Computed values

With r2SCAN, we obtain for Al2BiSbO8 (No. 65) an electron effective mass m* of 0.24 m_e.
Calculations on HfTeSe (No. 12) (P = 6 GPa) with HSE06+D3(BJ) yield a V/N of 23 Å³/atom.
With MACE-MPA-0+D3(BJ) (machine-learned potential), we obtain for SOCl2 (No. 11) (remark: doubtful: it relaxed to a cell whose proportions differ from the given one's by over 8%) a lowest Γ-point phonon frequency excluding acoustic modes (imaginary reported as negative) of 26.35 1/cm.
Calculations on MgPbS2 (No. 12) with PBEsol yield a theoretical minimum direct band gap of 1.786 eV.